Calculated properties

amorphous InGaZnO4, O atom (bonded to 1 In and 2 Ga; 3.35 Å from the defect) at interstitial H (charge +1; as a hydroxyl; nearest metals Ga at 2.4 Å, Ga at 2.5 Å, In at 2.5 Å, In at 2.6 Å and Zn at 3.3 Å) by r2SCAN meta-GGA (remark: not checked against measurements; a learned potential made the glass; without the cell's charged background, about 0.2 eV higher per unit of positive charge; with the core hole its sign may differ) → initial-state O 1s binding-energy shift (relative to its element's mean in the defect-free film) 0.14 eV, initial-state O 1s binding-energy shift (relative to the same atom without the defect) 0.28 eV